B₄N₂PAs (Cm) / MACE-MPA-0 (machine-learned potential) / V/N 9.5 Å³ per atom
C2H6Zn (P21/c), at 2 GPa / DFT-LDA / me* 1.74 m_e
cadmium tungsten vanadium nitride Cd₂WVN₄ (P6̄m2), keeping the Cd₂WMoN₄ lattice / DFT-LDA / electronic density of states near the Fermi level (within about 0.2 eV) 0.368 states/eV per atom / electron spin polarization in an energy window around EF -36.18 % / maximum local spin moment 0.300 Bohr magnetons
Hf-Fe-Ir compound Hf₂FeIr (P4/mmm) / PBEsol+SOC / net magnetic moment μ 0.18 μB per atom
Ti-Co compound Ti₃Co₄ (I4/mmm) / DFT (PBEsol) / enthalpy of formation -0.16 eV atom⁻¹
Pd₃Ni₃GeSi₅ (P4mm), [110] axis strained uniaxially by -1.2% / r²SCAN+rVV10 / electronic density of states near the Fermi level (within about 0.4 eV) 0.277 states/eV per atom / ΔE vs. the undeformed cell 1.509 meV atom⁻¹ / tension-positive uniaxial stress -3.085 GPa
barium strontium magnesium oxide BaSr₂Mg₃O₆ (C2), +1.5% [100]/[010] shear strain / r²SCAN+D3(BJ)-ATM+SOC / harmonic mean of the directional hole effective masses 2.908 m_e
indium tin telluride In₂SnTe (Pmn2₁) / DFT (r2SCAN) / electronic density of states near the Fermi level (within about 0.2 eV) 0.063 states/eV per atom
Nb-Ti compound Nb₈Ti (I4/mmm) / r²SCAN-L / electronic density of states near the Fermi level (within about 0.2 eV) 1.586 states/eV per atom
calcium zirconium nitride CaZrN₂ (I4₁/amd) / HSE12s / calculated band gap 1.06 eV
cesium indium mercury selenide CsInHgSe₂ (Cmme) / DFT (r2SCAN) / enthalpy of formation -0.55 eV atom⁻¹
sodium bismuth cobalt oxide Na₄BiCo₃O₈ (R3̄m) / PBE+U / enthalpy of formation -1.56 eV atom⁻¹